Computed values

When the reaction O-H* + Hf(NMe2)4 → O-Hf(NMe2)3* + HNMe2 (Hf(NMe2)4 = tetrakis(dimethylamido)hafnium) at a full inhibitor layer of 1,3-diisopropylimidazol-2-ylidene (bound by IiPr + H* → C9H17N2*; 0.7 per nm²) on amorphous SiO2 with 4.1 OH per nm² (1.45 nm² cell, gas at 10 Pa) is calculated with transition-state theory on optB88-vdW//r²SCAN+rVV10 (remark: not checked against measurements; from a constrained structure, not a true saddle; one patch of a glass that a learned potential made; the slab has a lower form; with estimated vibrations), the Arrhenius activation energy of the reaction from the adsorbed state (250 °C) is 0.20 eV, the log10 of the rate constant of the reaction from the adsorbed state in s⁻¹ (250 °C) is 11.2, the log10 of the reverse rate constant in s⁻¹ (250 °C) is 3.0 and the log10 of the reaction probability per collision (250 °C) is 0.0.